| Compound | Symmetry | Case | Functional | Remark | Theoretical gap between the highest occupied and lowest unoccupied levels [eV] | M_tot per cell [Bohr magnetons] | Largest on-site spin moment [Bohr magnetons] |
|---|---|---|---|---|---|---|---|
| β-lead dioxide | No. 136 | magnesium substituting for lead, 25% Mg doping | HSE06 | doubtful: the cell isn't fully relaxed | 0.000 | 2 | 0.457 |